{"compound": "Ca4BiSe2Cl", "space_group": "I4/mmm", "method": "DFT-LDA", "formation enthalpy [eV per atom]": -1.92}
{"compound": "gallium vanadium selenide GaVSe4", "space_group": "P1", "method": "PET-OMat-S (machine-learned potential)", "formation enthalpy [eV per atom]": -0.40}
{"compound": "barium technetium sulfide Ba2TcS4", "space_group": "I4/mmm", "method": "TM", "remark": "doubtful: it includes the strain energy of another functional's geometry", "formation enthalpy [eV per atom]": -1.44}
{"compound": "Ag2HgSiS3Te", "space_group": "Cm", "method": "DFT (PBEsol)", "formation enthalpy [eV per atom]": -0.26}
{"compound": "ScPt5Pb2", "space_group": "I4/mmm", "method": "PET-OMAD-S (machine-learned potential)", "formation enthalpy [eV per atom]": -0.53}
{"compound": "YSc2Ga3N6", "space_group": "Cm", "method": "r2SCAN meta-GGA", "remark": "doubtful: it includes the strain energy of another functional's geometry", "formation enthalpy [eV per atom]": -1.07}
{"compound": "beryllium cadmium mercury sulfide BeCdHgS3", "space_group": "Cm", "method": "DFT (PBEsol)", "formation enthalpy [eV per atom]": -0.58}
{"compound": "intermetallic ZrIr2Au", "space_group": "P4/mmm", "method": "RPA@r2SCAN", "formation enthalpy [eV per atom]": -0.60}
{"compound": "LiAgIn2Sn2Se8", "space_group": "Imm2", "method": "DFT (PBEsol)", "formation enthalpy [eV per atom]": -0.49}
{"compound": "intermetallic MgCu2Zn6", "space_group": "C2/m", "method": "HSE06 hybrid DFT", "remark": "doubtful: it includes the strain energy of another functional's geometry", "formation enthalpy [eV per atom]": -0.03}
{"compound": "intermetallic Au5Ag4Sn", "space_group": "P3m1", "method": "r2SCAN+SOC", "remark": "doubtful: it includes the strain energy of another functional's geometry", "formation enthalpy [eV per atom]": 0.08}
{"compound": "Ga3B3As4Sb2", "space_group": "P3m1", "method": "r2SCAN+D3(BJ)", "remark": "doubtful: it includes the strain energy of another functional's geometry", "formation enthalpy [eV per atom]": -0.02}
{"compound": "intermetallic ScPtCuIn", "space_group": "F-43m", "method": "RPA@r2SCAN", "formation enthalpy [eV per atom]": -0.70}
{"compound": "calcium magnesium antimonide CaMgSb", "space_group": "I4/mmm", "method": "DFT-LDA", "remark": "doubtful: it includes the strain energy of another functional's geometry", "formation enthalpy [eV per atom]": -0.80}
{"compound": "intermetallic Hf2Sn", "space_group": "I4/mcm", "method": "SCAN", "remark": "doubtful: it includes the strain energy of another functional's geometry", "formation enthalpy [eV per atom]": -0.33}
{"compound": "TiCoCuZn", "space_group": "F-43m", "method": "r2SCAN meta-GGA", "formation enthalpy [eV per atom]": -0.21}
{"compound": "intermetallic CeAg3Bi2", "space_group": "P-3m1", "method": "DFT-LDA", "remark": "doubtful: it includes the strain energy of another functional's geometry", "formation enthalpy [eV per atom]": -0.17}
{"compound": "ZrTeSe", "space_group": "P1", "system": "P1-type order, 58% pairs of dissimilar atoms", "method": "r2SCAN meta-GGA", "remark": "doubtful: it includes the strain energy of another functional's geometry", "formation enthalpy [eV per atom]": -1.18}
{"compound": "intermetallic Cu6Sn", "space_group": "R-3m", "method": "SG4", "formation enthalpy [eV per atom]": 0.01}
{"compound": "iron osmium boride Fe2OsB3", "space_group": "R32", "method": "RPA@r2SCAN", "formation enthalpy [eV per atom]": -0.08}
{"compound": "tungsten titanium iridium oxide WTi2IrO8", "space_group": "Cmm2", "method": "DFT (PBEsol)", "formation enthalpy [eV per atom]": -2.30}
{"compound": "Lu2ZnGe2", "space_group": "Immm", "method": "BLYP", "remark": "doubtful: it includes the strain energy of another functional's geometry", "formation enthalpy [eV per atom]": -0.44}
{"compound": "La2GeBr2", "space_group": "P-3m1", "method": "rev-vdW-DF2", "formation enthalpy [eV per atom]": -1.69}
{"compound": "lead zirconium oxide Pb2ZrO6", "space_group": "P-3m1", "method": "r2SCAN meta-GGA", "formation enthalpy [eV per atom]": -1.82}